Simulation summary

r2SCAN+rVV10//rev-vdW-DF2 gives SiHI2 adsorbed on Si-terminated MnP-type RhSi(011) (axes b < a < c) precovered with 4.4 CH2CHCH2 per nm² (slab cell with a surface area of 1.58 nm²) (remark: the same calculation in rev-vdW-DF2 missed its lab check on clean surfaces; the layer rearranges into a higher form than its reference, and a lower one may exist; an adsorbed state may be short-lived) a change in adsorption energy relative to the clean surface (positive = weaker binding) of 1.10 eV.

rev-vdW-DF2 predicts that the band of the symmetric C-H stretch of CH3 bonded to Si (the lower in wavenumber of 2 such; one mode per cell) at the reacting site after the step O-H* + O-SiMe2(NMe2)* → (O)2SiMe2* + HNMe2 (earlier: SiMe2(NMe2)2 binds at O-H and loses NMe2 as HNMe2) on InGaZnO4 (amorphous, surface OH: 6.9 nm⁻²) (1.2 nm² per periodic cell) (remark: not checked against measurements; one small patch, and a learned potential made the glass; the product may have lower forms) has an out-of-plane IR intensity per cell of 1.2 km/mol.

r2SCAN+rVV10 predicts that the reaction Cl* + H* → HCl(g) (recombinative desorption) at two top atoms that face each other across a trough (Ga-Cl and As-H) on otherwise unpassivated GaAs(110) surface (in-plane supercell area 1.35 nm²) (remark: not checked against measurements) has an energy of reaction to the separated products of 1.09 eV.

transition-state theory on r2SCAN+rVV10 gives a single niobium atom on the (111) face of aluminum (remark: this method missed its lab check on barriers; functionals disagree on its spin; only a scale, as the barrier is under 3 kT) a single-path hopping rate in the most favorable direction at 400 °C of 1.9e+11 s⁻¹.

LAK on r2SCAN geometries predicts that an O atom (bonded to 2 Ga at 1.80 to 1.81 Å) in amorphous Ga-Zn-O with Ga:Zn = 2:1 (quenched structure 3, no defects) (remark: such values missed their lab check; a learned potential made the glass) has a ¹⁷O C_Q of -6.15 MHz.

one-shot HSE06 on r2SCAN+rVV10 orbitals and geometries predicts that a freestanding (101)-oriented tetragonal Hf0.5Zr0.5O2 (P42/nmc) thin film with a thickness of 6 cation layers (indexed on a 3.6 × 3.6 × 5.2 Å cell, Hf and Zr in alternate planes, 1×2 cell, bare, doped with 1 Si for Hf per 90 Å² cell, dopants in the outermost cation layer at the face with the lower vacuum level before doping) (remark: not checked against measurements; the k-mesh can miss a band edge) has a vacuum level minus VBM at the face whose vacuum level was higher before doping of 7.60 eV, an ionization energy of the face with the lower pre-doping vacuum level of 7.89 eV, an electron affinity of the surface that had the higher vacuum level before doping of 2.29 eV, an EA of the face with the lower vacuum level before doping of 2.57 eV and a computed Eg (counting any surface states) of 5.32 eV.

r2SCAN + one-dimensional multiphonon theory with HSE06 coupling predicts that a pair made of an O vacancy defect and Be replacing Ga (v_O–Be_Ga) in monoclinic Ga2O3 (mean bond lengths 2.00 Å to the 6 O neighbours of the Ga site and 1.87 Å to the 3 Ga neighbours of the O site, net magnetization 1 μB at charge 0 and 0 μB at charge -1, metastable configuration of charge 0) (remark: one charge is never the lowest (negative U); the host also self-traps holes; from an extrapolated curve; other routes probably dominate; near or past the s-wave limit, so it only shows fast capture; such values missed their lab check badly, and real capture can be far faster) has a σp(T = 300 K) for direct multiphonon capture of a hole at a defect of charge -1 of 2.3e-14 cm².

PBEsol on r2SCAN geometries gives vacancy-mediated vanadium diffusion in Ru2Al3 (I4/mmm, #139) (occupying the Ru lattice site, associated with a missing Ru atom) (remark: not checked against measurements; an upper bound; activation energies built on it missed their lab check) an Em in the (001) plane of 3.31 eV, an upper limit on the migration energy for diffusion in all three dimensions of 6.50 eV and a maximum saddle-point energy of the dopant-moving jumps, with the lowest dopant–vacancy pair as zero of 2.85 eV.

RPBE on rescaled rev-vdW-DF2 geometries gives Rh occupying a single Si vacancy 3.1 Å below the δ-Ni2Si(100) surface with Ni termination (unit cell with b < a < c) (remark: the same calculation in rev-vdW-DF2 missed its lab check on pure metals; a whole plane shifted sideways, so it may depend on the slab's size) a segregation energy relative to the equivalent site 3.5 Å below the surface (negative if this site is favored) of -0.12 eV.

HSE06-D3//r2SCAN+rVV10 gives RuCp2 adsorbed on β-Si3N4(10-10) with 4.5 NH2 and 4.5 NH per nm² (molecularly adsorbed at 0.76 per nm²) (remark: not checked against measurements) an E_ads (negative for stable adsorption) of -0.97 eV.

GGA-PBEsol gives wurtzite Al0.75Sc0.25N with Si on 6.25% of the cation sites and compensating vacancies on 2.08% of the cation sites ((0001) film at +1% biaxial strain, one quasi-random Al32Sc12Si3N48 cell, lowest unconstrained path found for polarization reversal in 48 formula units) (remark: not checked against measurements) a ferroelectric switching barrier of 59.9 meV per formula unit.

HSE gives hydrogen interstitial (H_i) in amorphous In-Sn oxide with In:Sn = 5:1 (mean over 8 sites with 3 In around the hydroxyl's O, Fermi level at the conduction band minimum, against ½H2) (remark: a learned potential made the glass; not checked against measurements) a ΔEf (charge +1) of -1.42 eV.

r2SCAN+rVV10 gives the band of the bend of CH bonded to two C and Ru (mixed with the C-C stretch of CH bonded to two C and Ru; the highest in wavenumber of 6 such; 2 modes per cell) at the reacting site after the step RuCp2 → C10H9Ru* + H* (RuCp2 dissociates at a C-H bond of a ring) on bare Ru(0001) (1.0 nm² cell) (remark: the product may have lower forms) a contribution of the assigned motion to the band of 59 %.

GGA-PBEsol gives the band of the torsion of OH bonded to Hf (the higher in wavenumber of 2 such; one mode per cell) at the reacting site before the step O-HfCl(OH)2* + H2O → O-Hf(OH)3* + HCl (earlier: HfCl4 binds at O-H and loses Cl as HCl, then H2O replaces the grafted group's Cl with OH, releasing HCl (twice)) on α-cristobalite SiO2(101) with a single-silanol density of 4.9 nm⁻² (1.6 nm² per periodic cell) (remark: not checked against measurements; less sure, as it couples to atoms that were held) an out-of-plane IR intensity per cell of 5.5 km/mol.

rev-vdW-DF2 predicts that an ordered monolayer of the thiol C6H6S (R-SH → RS* + H*, R = phenyl, H* on a surface anion) on bare tetragonal SrTiO3(001), TiO2-ended (2.2 molecules per nm², 2 per cell) has an average number of bonds formed with the substrate of 1.5 per molecule, a bond length ⟨r(S_mol–Ti_surf)⟩ of 2.41 Å and a distance from the adsorbed molecule's C to the surface Ti it is bonded to of 2.85 Å.

ωB97M-V//ωB97X-D3(BJ) predicts that an intermediate of the gas-phase addition Nb((CH3)3CN)(N(CH3)2)3 + BH3 → NbH(BH2NC(CH3)3)(N(CH3)2)3 (singlet, with both the old and the new bonds) (remark: not checked against measurements) has an enthalpy at 298 K with respect to the infinitely separated reactants of -159.9 kJ/mol.